DFT results

Within transition-state theory on HSE06-D3(BJ)//r²SCAN+rVV10, the reaction O-H* + SiMe2(nOct)(NMe2) → O-SiMe2(nOct)* + HNMe2 (SiMe2(nOct)(NMe2) = (dimethylamino)dimethyl(octyl)silane) on OH-terminated amorphous Al2O3 (7.2 OH nm⁻²) (2.22 nm² cell, gas at 10 Pa) (remark: r2SCAN+rVV10 missed its lab check on sticking probabilities; a lower path may exist; crowded by its periodic images; one patch of a glass that a learned potential made; the slab has a lower form) is found to have an Arrhenius parameter E_a for the rate constant from the adsorbed state at 250 °C of 1.17 eV and a log10[k(250 °C)/s⁻¹] for the adsorbed precursor state reacting of 1.8.
The reaction O-H* + Ru(EtCp)2 → O-Ru(EtCp)* + EtCpH (Ru(EtCp)2 = bis(ethylcyclopentadienyl)ruthenium) at a full inhibitor layer of acetylacetone (enol) (bound by Hacac + OH* → C5H7O2* + H2O; 3.3 per nm²) on amorphous HfO2 with 6.7 OH per nm² (1.19 nm² cell, gas at 10 Pa) was studied in transition-state theory on ωB97M-V//r²SCAN+rVV10 (remark: not checked against measurements; a higher saddle may lie on the way; a surface atom is drawn up, over an unknown barrier; an unconfirmed saddle; crowded by its periodic images; one patch of a glass that a learned potential made; with estimated vibrations), where its Arrhenius parameter E_a for the rate constant from the adsorbed state at 250 °C equals 5.00 eV and its log10[k(250 °C)/s⁻¹] for the adsorbed precursor state reacting equals -35.7.
The reaction Si2Cl6 → Si(SiCl3)Cl2* + Cl* at a full inhibitor layer of butanethiol (bound by BuSH → C4H9S* + ½ H2; 6.1 per nm²) on bare Cu(111) (1.48 nm² cell, gas at 10 Pa) was studied in transition-state theory on rev-vdW-DF2//r²SCAN+rVV10 (remark: not checked against measurements; a surface atom is drawn up, over an unknown barrier; from a constrained structure, not a true saddle; its electronic state is in doubt; with estimated vibrations), where its Arrhenius parameter E_a for the rate constant from the adsorbed state at 400 °C equals 2.44 eV, its log10[k(400 °C)/s⁻¹] for the adsorbed precursor state reacting equals -5.2 and its log10 γ (γ = reaction probability per collision) at 400 °C equals -20.6.
The reaction [C2H3O2]* + Mo(CO)6 → [C2H3O2]Mo(CO)5* + CO at a full inhibitor layer of acetic acid (bound by AcOH + OH* → C2H3O2* + H2O; 3.4 per nm²) on OH-terminated amorphous SiO2 (4.1 OH nm⁻²) (1.45 nm² cell, gas at 10 Pa) was studied in transition-state theory on ωB97M-V//r²SCAN+rVV10 (remark: not checked against measurements; from a constrained structure, not a true saddle; one patch of a glass that a learned potential made; the slab has a lower form; with estimated vibrations), where its Arrhenius parameter E_a for the rate constant from the adsorbed state at 250 °C equals 1.42 eV, its log10[k(250 °C)/s⁻¹] for the adsorbed precursor state reacting equals -1.2, its base-10 logarithm of the reverse rate coefficient in s⁻¹ at 250 °C equals 6.1 and its log10 γ (γ = reaction probability per collision) at 250 °C equals -11.5.
The reaction Hf(NEtMe)4 → C12H31HfN4* + H* (by C-H scission, on the surface's metal atoms; Hf(NEtMe)4 = tetrakis(ethylmethylamido)hafnium) on pristine (100) surface of TiN (1.16 nm² cell, gas at 10 Pa) was studied in transition-state theory on optB88-vdW//r²SCAN+rVV10 (remark: r2SCAN+rVV10 missed its lab check on sticking probabilities; crowded by its periodic images), where its Arrhenius parameter E_a for the rate constant from the adsorbed state at 250 °C equals 1.03 eV, its log10[k(250 °C)/s⁻¹] for the adsorbed precursor state reacting equals 3.1, its base-10 logarithm of the reverse rate coefficient in s⁻¹ at 250 °C equals 7.9 and its log10 γ (γ = reaction probability per collision) at 250 °C equals 0.0.
Within transition-state theory on rev-vdW-DF2//r²SCAN+rVV10, the reaction Mo(C6H6)2 → C12H11Mo* + H* (by C-H scission) at a full inhibitor layer of acetylacetone (enol) (bound by Hacac → C5H7O2* + ½ H2; 2.7 per nm²), less one molecule per cell, on pristine W(110) (1.48 nm² cell, gas at 10 Pa) (remark: not checked against measurements; a spectator ligand has slipped on or left its metal; other bonds change too; with estimated vibrations) is found to have an Arrhenius parameter E_a for the rate constant from the adsorbed state at 250 °C of 0.33 eV, a log10[k(250 °C)/s⁻¹] for the adsorbed precursor state reacting of 9.9 and a base-10 logarithm of the reverse rate coefficient in s⁻¹ at 250 °C of 4.8.
The reaction [C5H7O2]* + Ru(dmbd)(CO)3 → [C5H7O2]Ru(dmbd)(CO)2* + CO (Ru(dmbd)(CO)3 = tricarbonyl(2,3-dimethylbutadiene)ruthenium) at a full inhibitor layer of acetylacetone (enol) (bound by Hacac + NH2* → C5H7O2* + NH3; 3.4 per nm²), less one molecule per cell, on a-Si3N4 with 4.3 NH2/nm² and 4.3 NH/nm² (1.16 nm² cell, gas at 10 Pa) was studied in transition-state theory on r²SCAN+rVV10 (remark: not checked against measurements; an unconfirmed saddle; its edge-sharing tetrahedra may be unusually reactive; one patch of a glass that a learned potential made; the slab has a lower form; with estimated vibrations), where its Arrhenius parameter E_a for the rate constant from the adsorbed state at 250 °C equals 1.83 eV, its log10 of the prefactor of the reaction from the adsorbed state in s⁻¹ at 250 °C equals 14.2, its log10[k(250 °C)/s⁻¹] for the adsorbed precursor state reacting equals -3.5, its base-10 logarithm of the reverse rate coefficient in s⁻¹ at 250 °C equals 7.6 and its log10 γ (γ = reaction probability per collision) at 250 °C equals -15.5.
Within transition-state theory on r²SCAN+rVV10, the reaction RuCp2 → C10H9Ru* + H* (by C-H scission; RuCp2 = bis(cyclopentadienyl)ruthenium) on pristine Ru(0001) (1.01 nm² cell, gas at 10 Pa) (remark: this method missed its lab check on sticking probabilities; a higher saddle may lie on the way; crowded by its periodic images; the adsorbed molecule has a nearly broken bond) is found to have an Arrhenius parameter E_a for the rate constant from the adsorbed state at 250 °C of 0.51 eV, a log10 of the prefactor of the reaction from the adsorbed state in s⁻¹ at 250 °C of 12.5 and a log10[k(250 °C)/s⁻¹] for the adsorbed precursor state reacting of 7.6.